Computed values

Ga₂NiHf₆ (P6̄2m), Hf-site Zr (14-fold site), 5.56% Zr doping / r2SCAN meta-GGA / cell parameter a 7.705 Å / unit-cell parameter c 3.345 Å / average distance from the impurity site to the 2 nearest atoms 2.583 Å / relative change in mean atomic volume 0.233 %
TlLaSeTe (R3m) / DFT (PBEsol) (remark: without LO-TO splitting) / maximum zone-center phonon frequency (no LO-TO splitting) 145 cm⁻¹
CoUPb₂O₆ (Fm3̄m) / r2SCAN meta-GGA / ΔHf -1.97 eV/atom
ordered Hf₀.₅Zr₃Ti₂.₅FeSe₂ (Cm) / PET-OMat-S (machine-learned potential) / ΔHf -0.60 eV/atom
L12 Pt₃Cr, Cr-site In, substitution level 1/8 / PET-OMat-S (machine-learned potential) / substitution energy E_sub -0.26 eV
Co₂CaP₂(1 0 0) (P4/nmm), 7.7 Å thick film / HSE06 hybrid DFT (remark: doubtful: it includes the strain energy of another functional's geometry) / surface energy 1.25 J/m2
ordered Cs₀.₆Rb₀.₄I (C2/m) / DFT (PBEsol) / calculated band-gap energy 3.84 eV
CdPbI₄ (C2/m), Cd-site Bi, substitution level 1/6 / r²SCAN+D3(BJ) (remark: doubtful) / substitution energy E_sub 1.98 eV
ordered Hg₀.₄Zn₀.₆Se (Cm), Se-site As (site 2 of 5), substitution level 1/15 / PBEsol+D3 / calculated largest eigenvalue gap in the neighborhood of the Fermi level 0.295 eV / calculated electronic gap between occupied and empty levels 0.000 eV
SnCu₂AgSe₄ (I4̄2m), neutral Sn-on-Se antisite defect, cell size N_atoms = 32 / r²SCAN+rVV10 / electronic DOS in a window of about ±0.4 eV centered on the Fermi energy 0.375 states/eV per atom
ordered ScTiSi₀.₅Ge₀.₅ (Imma) / revTPSS / calculated band-gap energy 0.00 eV
Ti₂CuTe₄ (I4₁/amd), Cu-site Cr, substitution level 1/4 / HSE06 hybrid DFT / electronic DOS in a window of about ±0.4 eV centered on the Fermi energy 0.328 states/eV per atom / spin polarization near EF 66.77 % / M_tot per cell 9.474 μ_B / largest local spin magnetic moment μ_spin 3.856 μ_B
YO₂(0 1 0) (C2/m), 7.4 Å thick film / vdW-DF2 / electron affinity (EA) 2.35 eV
AlCrTaC, (101̄0)-cut slab, around 8 Å in thickness, indices relative to the ordered structure's axes, outermost Al exchanged for Zr / DFT (PBEsol) / calculated band-gap energy 0.00 eV
La₄N₂Se₃ (C2/c), Se-site Cl (14-fold site), substitution level 1/12 / HSE06 hybrid DFT / substitution energy E_sub 0.25 eV
RhCo2Ni (P3m1), (11-20) surface, 7.7 Å film / HSE06 hybrid DFT / electronic DOS in a window of about ±0.2 eV centered on the Fermi energy 0.217 states/eV per atom / spin polarization near EF 28.26 % / largest local spin magnetic moment μ_spin 2.220 μ_B
Sr3Hf2O7 (Ccce) / HSE06 hybrid DFT / calculated largest eigenvalue gap in the neighborhood of the Fermi level 5.710 eV / calculated electronic gap between occupied and empty levels 5.710 eV
α-HGaO₂(0 1 0) (Pnma), 5.9 Å thick film / HSE06 hybrid DFT / slab thickness d between the centres of the outermost atoms 5.107 Å / shortest interatomic contact 0.983 Å
AgInSe2 (Pna21), (100) surface, 3.7 Å film / r²SCAN+rVV10 / surface energy 0.40 J/m2
ZnAg₂ScF₇ (Imm2) / HSE06 hybrid DFT / calculated largest eigenvalue gap in the neighborhood of the Fermi level 4.050 eV / calculated electronic gap between occupied and empty levels 4.050 eV
Mn₂InScO₆ (R3) / WC / largest local spin magnetic moment μ_spin 4.118 μ_B
ordered Ba₀.₅Ca₀.₅ZnGa (P3̄m1), neutral Zn vacancy, cell size N_atoms = 24 / r2SCAN meta-GGA / electronic DOS in a window of about ±0.4 eV centered on the Fermi energy 0.500 states/eV per atom
Sn₂Cu(1 1 0) (Fm3̄m), 11.3 Å thick film / DFT-LDA / work function Φ 4.60 eV
ZnAcAsO(1 0 0) (P4/nmm), 8.3 Å thick film / HSE06 hybrid DFT / VBM depth below vacuum 3.95 eV
Ga₅InSe₂S₄ (Cm), 2D slab, 2 monolayers / HSE12 (remark: doubtful) / VBM depth below vacuum 6.71 eV
ZnTi₂N MAX phase, N-site As, substitution level 1/8 / vdW-DF-cx (remark: doubtful: it includes the strain energy of another functional's geometry) / substitution energy E_sub 6.12 eV
Y₄SbBi₃ (P2/c) / HISS / electronic DOS in a window of about ±0.4 eV centered on the Fermi energy 0.082 states/eV per atom
RhTeS₂(112̄0) (R3̄m), 10.6 Å thick film / r2SCAN meta-GGA / work function Φ 4.68 eV
Ga7As6Sb (Imm2), neutral As-on-Ga antisite (site 1 of 4), 28-atom cell / r2SCAN meta-GGA / mean radial shift ⟨Δr⟩ of the defect's first neighbours (negative if inward) 0.140 Å / largest host-atom relaxation distance 0.165 Å
PtHf₆Te₂(101̄0) (P6̄2m), 6.6 Å thick film / r2SCAN meta-GGA / electronic DOS in a window of about ±0.2 eV centered on the Fermi energy 1.073 states/eV per atom
Ag₅Ti₂(1 1 0) (I4/mmm), 10.2 Å thick film / DFT (PBEsol) / electronic DOS in a window of about ±0.2 eV centered on the Fermi energy 0.718 states/eV per atom
Cu₄Ba₃P₄ (P3̄m1), P-site B (3-fold site), substitution level 1/12 / DFT (PBEsol) / electronic DOS in a window of about ±0.4 eV centered on the Fermi energy 0.514 states/eV per atom